OH-terminated SiO₂(101) (α-cristobalite, single silanols, 4.9 OH nm⁻²), etch step (*O)2HfF2 + HF(g) + H2O(g) → (*O)HfF3 + *OH + H2O(g) (HF breaking the Hf-O back bond, with H2O as the proton's relay; once the site has reacted with 1 HF; Hf in place of the reacting Si atom; the site also has a dative bond to *OH), simulation cell of 1.63 nm²
functional: r2SCAN+rVV10
remark: the path runs on past a lower adduct
vacuum-referenced energy of the slab's highest occupied state after reaction and desorption of any volatile product: -8.26 eV
E_LUMO − E_vac of the slab (after the step, any gaseous product desorbed): -1.99 eV